First-principles data

Within r²SCAN+rVV10, the (1 0 -1) facet of TcSbO2F8 in P21/c (outermost layer 2 F, subsurface F, from the bulk band edges) is found to have an electron affinity of 6.79 eV.

Within r²SCAN+U, the (0 1 2) facet of MoHf2O6 in P-1 (outermost layer O, subsurface O and Hf2MoO2, from the bulk band edges) is found to have an electron affinity of 4.82 eV.

Within r²SCAN+rVV10, the (0 0 1) facet of MgCa3Te4 in P4/mmm (outermost layer CaTe, subsurface CaTe and CaTe, from the bulk band edges) is found to have an electron affinity of 2.76 eV.

Within r²SCAN, the (0 1 0) facet of RuYCaSrO6 in Pc (outermost layer O, subsurface O and Sr, from the bulk band edges) is found to have an electron affinity of 3.88 eV.

Within HSE06, the (1 0 0) facet of trigermanium tetranitride in I-43d (outermost layer half a layer of N, subsurface Ge, from the bulk band edges) is found to have an electron affinity of 3.32 eV.

Within HSE06, the (1 0 0) facet of Cd2Ge2As3P in C2 (outermost layer half a layer of As, subsurface CdGe, from the bulk band edges) is found to have an electron affinity of 4.47 eV.

Within HSE06, the (010) surface of GaAl4P5 in Imm2 (ending in AlP over AlP and GaP, from the bulk band edges) is found to have an electron affinity of 3.84 eV.

The (1 0 0) facet of InYBa2Se5 in Cmc21 (outermost layer InYBa2Se5, subsurface InYBa2Se5, from the bulk band edges) was studied in HSE06, where its electron affinity equals 3.32 eV.

Within HSE06, the (1 0 0) facet of SnLa2S5 in Pbam (outermost layer S, subsurface S and La, from the bulk band edges) is found to have an electron affinity of 5.49 eV.

The (1 0 1) facet of CdCuAgGeSe4 in I-4 (outermost layer half a layer of Cd, subsurface Se, from the bulk band edges) was studied in r²SCAN+rVV10, where its electron affinity equals 4.97 eV.

The (10-11) facet of AlGa3O6 in R-3 (outermost layer AlO, subsurface O, from the bulk band edges) was studied in HSE06, where its electron affinity equals 2.86 eV.

The (0 1 0) facet of RhAgF6 in P-1 (outermost layer F, subsurface 2 F, from the bulk band edges) was studied in HSE06, where its electron affinity equals 7.81 eV.

The (0 1 1) facet of Ba3Ge2B6O16 in P-1 (outermost layer O, subsurface O and B, from the bulk band edges) was studied in HSE06, where its electron affinity equals 1.29 eV.

The (1 0 1) facet of Lu2BaO4 in Pnma (outermost layer Lu, subsurface BaO, from the bulk band edges) was studied in r²SCAN, where its electron affinity equals 0.49 eV.

Within HSE06, the (0 1 0) facet of Au2CuF8 in P21/c (outermost layer F, subsurface Au, from the bulk band edges) is found to have an electron affinity of 7.23 eV.

The (2 1 0) facet of magnesium monosulfide in F-43m (outermost layer half a layer of Mg, subsurface S, from the bulk band edges) was studied in r²SCAN, where its electron affinity equals 2.57 eV.